First-principles data

orthorhombic nickel monosilicide [Pnma], freestanding 0.17 nm thick membrane with (010) surface orientation, made, 1 monolayer | PBEsol on rescaled r2SCAN geometries (remark: this method missed its lab check on elements' work functions; as cut, the layer is separate chains rather than a bonded sheet; partly reconstructed from the ideal cut) | Φ 4.89 eV
Si(111) with H termination away from the reaction site, reaction CH3* + H* → CH4(g) (recombinative desorption) at two neighbouring top atoms (Ge-CH3 and Ge-H), cell cross-section 1.15 nm² parallel to the surface | transition-state theory on RPBE//r2SCAN+rVV10 (remark: r2SCAN+rVV10 missed its lab check on barriers; a state with two lone dangling bonds may have a lower, spin-polarized form) | log k (base 10, s⁻¹), 400 °C -4.3 | log k (base 10, s⁻¹), 600 °C -0.3 | log k (base 10, s⁻¹), 800 °C 2.3 | log k (base 10, s⁻¹), 1000 °C 4.0
zinc-blende gallium arsenide [F-43m], interstitial iron, charge state 0, 2 unpaired spins, defect concentration 1e20 cm⁻³ | HSE06 (partly with r2SCAN force constants) + T-matrix and Boltzmann transport (remark: the same calculation in r2SCAN missed its lab check; leaves out scattering by the defect's spin or reorientation) | phonon thermal conductivity k$_{ph}$ at 300 K for a Casimir length of 20 nm 6.13 W/mK | phonon thermal conductivity k$_{ph}$ at 300 K for a Casimir length of 100 nm 12.5 W/mK | phonon thermal conductivity k$_{ph}$ at 300 K for a Casimir length of 1000 nm 22.0 W/mK
a-Al$_{2}$O$_{3}$ slab with 7.2 surface OH per nm², reaction O-H* + MoO2Cl2 → O-MoO2Cl* + HCl at a full inhibitor layer of butyltrihydroxysilane (bound by Si(nBu)(OH)3 + OH* → SiC4H11O3* + H2O; 3.6 per nm²), less one molecule per cell,, A = 1.11 nm², P = 10 Pa | transition-state theory on rev-vdW-DF2//r2SCAN+rVV10 (remark: not checked against measurements; an unconfirmed saddle; one patch of a glass that a learned potential made; the separated products may be too high; the slab has a lower form; with estimated vibrations) | lg(r$_{net}$ / s⁻¹) per site, competing pathways excluded, T = 250 °C 4.0 | lg(r$_{net}$ / s⁻¹) per site, competing pathways excluded, T = 400 °C 3.3 | lg(r$_{net}$ / s⁻¹) per site, competing pathways excluded, T = 550 °C 2.8
CH$_{2}$CC adsorbed on the Rh (211) facet | rev-vdW-DF2 | net Bader charge of the adsorbate -0.49 e | adsorbate-induced work function change, one adsorbate per 1.07 nm² -0.22 eV | maximum harmonic vibrational wavenumber of the adsorbate 3091 cm-1
AlMe3 adsorbed on hydroxylated MgO(111), with 13.1 bridging OH per nm², coverage 1.09 per nm², intact | rev-vdW-DF2//r2SCAN+rVV10 (remark: not checked against measurements; counts from the monomer, though the vapour can be largely dimers) | E$_{ad}$ (negative values indicate attraction to the surface) -1.47 eV
O on N's site in a stack of monoclinic ZrO2(010) between TiN(001) electrodes with 5.5 more O per nm², electrode site coordinated to 6 Ti, 4.3 Å in from interface 1, density per area 9.2×10¹³ cm⁻² | r²SCAN (remark: one site in one model; not checked against measurements) | defect formation energy at the electrode Fermi level, referenced to O$_{2}$ and N$_{2}$ molecules -1.65 eV
titanium adatom on the mixed silicon–titanium termination of FeB-type TiSi(101), non-reconstructed surface, lowest-γ termination | GGA-PBEsol (remark: not checked against measurements; uses lower magnetic states in which it wasn't relaxed) | E$_{form}$^eff (T = 300 °C, vs. bulk crystal at exact stoichiometry) 0.62 eV
Hf$_{0.5}$Zr$_{0.5}$O$_{2}$ in the polar orthorhombic Pca2_1 structure doped with Sn at 6.25% of cation sites and containing uncompensated O vacancies at 1.56% of O sites, zero stress, single Hf$_{15}$Zr$_{15}$Sn$_{2}$O$_{63}$ SQS cell, homogeneous polarization switching with polar and spacer layers interchanged | HSE06 on r2SCAN+rVV10 geometries (remark: not checked against measurements; may be too low, as this method's own top may lie elsewhere; another path to the same state is lower) | ferroelectric switching barrier 39.3 meV per formula unit
bare amorphous InGaZnO4, intact adsorbed Pt(MeCp)Me3, coverage 0.86 per nm² | r2SCAN on r2SCAN+rVV10 geometries (remark: one small patch, and a learned potential made the glass) | vacuum-level shift upon adsorption (vs. the adsorbate-free surface) -1.07 eV
fifth transition state in the aqueous cleavage of the Si-N bond of Si(NHSiH3)(NH2)2-NHSiH3 (a cluster model of silicon nitride) by HF with H3O⁺, 3 further explicit waters, etchant at 1 mol/L, its parts already together, associative path; at this point: Si-N breaks | ωB97M-V/SMD//B3LYP-D4 | Si-N Wiberg bond order (bond to the leaving group) 0.05 | partial charge on the central Si from IAO population analysis 1.83 e | IAO atomic charge on the departing N atom -1.03 e
α-cristobalite SiO2(101) with 4.9 single silanols per nm², band of the O-H stretch of weakly hydrogen-bonded OH bonded to Si (the higher in wavenumber of 2 such; one mode per cell) at the reacting site after the step Hf-O-H* + ZrCl4 → Hf-O-ZrCl3* + HCl (earlier: HfCl4 binds at O-H and loses Cl as HCl, then H2O replaces the grafted group's Cl with OH, releasing HCl (three times)), 1.6 nm² cell | GGA-PBEsol (remark: such values missed their lab check in r2SCAN+rVV10; the product may have lower forms) | ν̃_harm 3538 cm-1
Ag solute at the Σ5(310)[001] STGB in fcc Cu, solute replacing Cu at 1.6 Å from the GB plane, coverage of 1 atom per 0.81 nm² | r²SCAN (remark: this method missed its lab check) | segregation energy relative to a substitutional site in bulk Cu (negative = favorable segregation) -0.23 eV
diamond-cubic germanium, substitutional rhodium, charge state -1, free-carrier scattering neglected | r2SCAN + T-matrix and Boltzmann transport (remark: this method missed its lab check on dopants that give free carriers; rough, as its electronic state depends on the k-points) | lattice thermal conductivity (LTC) with 1 × 10^17 defects/cm^3 at T = 300 K 59.6 W/mK | lattice thermal conductivity at 300 K for a defect concentration of 1 × 10¹⁸ cm⁻³ 55.5 W/mK | phononic thermal conductivity at 300 K with 1 × 10¹⁹ defects per cubic centimetre 44.0 W/mK | κ$_{L}$ at 300 K with 1 × 10²⁰ defects/cm³ 22.9 W/mK | κ$_{lat}$(300 K) at a defect concentration of 1×10²¹ cm⁻³ 6.77 W/mK
wurtzite ZnO with Mg on 66.7% of the cation sites, (0001) film at -1% biaxial strain, one quasi-random Mg32Zn16O48 cell | r2SCAN+rVV10 | CN_eff(Mg) 4.0 | average bond length l$_{av}$ of Mg 1.958 Å | CN_eff(Zn) 4.0 | average bond length l$_{av}$ of Zn 1.970 Å | CN_eff(O) 4.0 | average bond length l$_{av}$ of O 1.962 Å
first transition state in the aqueous cleavage of the Si-O bond of Si(CH(CH3)2)(OH)2-OSiH3 (a cluster model of a low-k film or a silane's monolayer) by water (helped by H3PO4), 3 further explicit waters, etchant at 1 mol/L, associative path; at this point: Si-O forms and H transfer | ωB97M-V/SMD//B3LYP-D4 | Si-O Wiberg bond order (bond to the leaving group) 0.47 | partial charge on the central Si from IAO population analysis 1.76 e | IAO atomic charge on the departing O atom -0.89 e | Wiberg bond index of the forming Si–O bond 0.30
monoclinic HZO [Pc], hafnium vacancy, polar orthorhombic phase, Hf and Zr in alternate (001) planes, charge -1, spin 1/2, about C1 symmetry, nucleus: Zr with 7 O at 2.04 to 2.29 Å, 5.12 Å from the atom with the most spin | r2SCAN on HSE06 geometries (remark: the state is in doubt) | Voronoi spin population of the atom 0.000 electrons
gas-phase dissociative electron attachment e⁻ + CoCp → Co⁻ + Cp | B2GP-PLYP-D3(BJ)//ωB97X-D3(BJ) (remark: not checked against measurements) | reaction threshold energy from thermochemistry at 0 K 2.12 eV
bixbyite indium oxide, indium vacancy, charge -2, spin 1/2, on the In site with 6 O at a mean 2.19 Å, about C1 symmetry, nucleus: In with 6 O at 2.07 to 2.28 Å, 2.28 Å from the atom with the most spin | HSE (remark: this charge is never the stable one; the isotropic part lacks core polarization) | ¹¹⁵In isotropic hyperfine constant -117 MHz | ¹¹⁵In anisotropic HF coupling A$_{aniso}$ (A∥ = A$_{iso}$ + 2A_aniso) -1.33 MHz
4H-silicon carbide, substitutional indium on the silicon site, Si(h) site, total magnetization 1 μ_B (q = 0) and 0 μ_B (q = -1) | DD-r2SCAN (remark: from an extrapolated curve; such barriers missed their lab check, and real ones can be far lower) | classical h⁺ capture barrier (CCD curve crossing, q$_{initial}$ = -1) 0.12 eV
TiN (100), bare, MoOCl4 adsorbed on a full inhibitor layer of butanethiol (bound by BuSH → C4H9S* + ½ H2; 5.6 per nm²), cell footprint 1.78 nm² | r2SCAN+rVV10 (remark: its electronic state is in doubt; the adsorbed precursor is ionized, so this holds only at about one per cell; the reference layer relaxed to a lower form) | d(Mo_mol···H_inh), shortest 2.91 Å | Mo height of the precursor above the pristine layer's top heavy atom 3.1 Å | sum of the Bader net atomic charges over the adsorbed molecule -0.56 e
an isolated pair of neutral Ca and Tc atoms, lowest electronic state found, classical scattering by the repulsive part of the potential, Ca striking Tc at rest, by laboratory energy | scalar-relativistic r2SCAN (remark: not checked against measurements) | nuclear stopping power per unit atomic number density at 141 eV 223 eV Å² | nuclear stopping power per unit atomic number density at 423 eV 419 eV Å² | nuclear stopping power per unit atomic number density at 1409 eV 761 eV Å² | nuclear stopping power per unit atomic number density at 4228 eV 1130 eV Å²
the reaction CH3NCH2* + O* → CH3NCH* + OH* on Mo(111) | RPBE//rev-vdW-DF2 | barrier height from the separately adsorbed reactants 0.87 eV
hydroxylated monoclinic ZrO$_{2}$(-111) surface bearing 4.5 bridging OH/nm², after 1.5 OH/nm² were substituted by Br, reaction OH(surface) + 1/2 Br2(g) → Br(surface) + 1/2 O2(g) + 1/2 H2(g), simulation cell with a 1.33 nm² cross-section parallel to the surface | r2SCAN+rVV10 (remark: not checked against measurements) | mean reaction energy between zero coverage and this coverage 1.24 eV